- Li2PbGeTe4 in #121: HSE06 calculated E_gap 1.1 eV
- NbSi3C3Sn in #6: rSCAN calculated E_gap 0.0 eV
- HgAu2ZnGa in P3m1: HSE03 calculated E_gap 0.0 eV
- KScPo2 in P63/mmc: r2SCAN lowest q = 0 optical phonon frequency ν_opt (minus sign if imaginary) 24.12 cm⁻¹, mean clamped-ion dielectric constant 8.308, long-wavelength index of refraction (isotropic average) 2.882
- SrFeIrP2 in I-4m2: HSE06 (remark: without LO-TO splitting) highest-frequency Γ mode without LO–TO splitting 419 cm⁻¹
- VPbO2 in #166, +2% uniaxial strain along [1-100]: r2SCAN (remark: doubtful) strain energy Es -15.45 meV/atom
- Cr10MnCu in #12: r2SCAN+rVV10 (remark: doubtful) E_form 0.2 eV per atom
- Zr2As in #189, on the lattice of Ti2As: r2SCAN ab-plane electron-phonon resistivity at room temperature 65.35 μΩ-cm, c-axis electron-phonon resistivity at room temperature 98.50 μΩ-cm, electron-phonon coupling parameter 0.423, electron mean free path at room temperature 4.200 nm